[r2SCAN+rVV10] AlGa₃In₃BN₈ (Cm) (remark: doubtful: it includes the strain energy of another functional's geometry): mixing enthalpy with respect to Cm In₃Ga₃Al₂N₈ and Cm In₃Ga₃B₂N₈ = 41.04 meV per atom